First-principles data

B2GP-PLYP-D3(BJ)//ωB97X-D3(BJ) gives the gas-phase dissociation SiMe3(iBu) → SiMe3 + iBu (remark: not checked against measurements) a bond dissociation energy at 0 K of 3.72 eV.
r²SCAN-D4//ωB97X-D3(BJ) predicts that the unimolecular decomposition of GeBr3(g) to GeBr2(g) and Br(g) (remark: not checked against measurements) has a bond dissociation energy at 0 K of 1.70 eV.
r²SCAN-D4//ωB97X-D3(BJ) predicts that the gas-phase dissociation Si(iPr)3 → Si(iPr)2 + iPr (remark: not checked against measurements) has a bond dissociation energy at 0 K of 2.36 eV.
B2GP-PLYP-D3(BJ)//ωB97X-D3(BJ) gives the gas-phase dissociation GaCl2(NH3) → GaCl(NH3) + Cl (remark: not checked against measurements) a bond dissociation energy at 0 K of 2.55 eV.